| compound | space group | case | functional | remark | result |
|---|---|---|---|---|---|
| PbFe2P4O14 | P-1 | - | MGGAC | not the ground state | max. atomic spin moment ms 4.304 μB |
| CdGeP2 chalcopyrite | - | Sn-on-P substitution, 1 in 16 | r2SCAN | - | substitution energy 1.58 eV |
| Zn3S2Se | P6_3mc | - | HLE17 | - | calculated largest spacing between adjacent energy levels near the Fermi level 2.636 eV; calculated electronic gap between occupied and empty levels 2.636 eV |
| Ba8CuGa2 | C2/m | - | r2SCAN | - | cell length a 21.15 Å; lattice parameter b 5.711 Å; c 8.051 Å; D_calc 4.592 g/cm^3; mean nearest-neighbor separation 3.448 Å; conventional-cell β 104.6 deg |
| Cu4Al4TeSe3S4 | P1 | - | HSE12 | doubtful: it includes the strain energy of another functional's geometry | mixing energy relative to CuAlSeS and CuAlTeS in the P-4 structure 5.329 meV per atom |
| Cs2Cu2CrTe4 | C2/m | - | r2SCAN+rVV10 | - | magnetization M 0.31 μ_B/atom |
| BaSrSe2O8 | R-3 | - | vdW-DF-cx | - | calculated largest spacing between adjacent energy levels near the Fermi level 4.141 eV; calculated electronic gap between occupied and empty levels 4.141 eV |
| KAgRuF6 | P312 | neutral interstitial H atom, 27-atom cell | PBEsol | - | calculated largest spacing between adjacent energy levels near the Fermi level 1.396 eV; calculated electronic gap between occupied and empty levels 0.000 eV |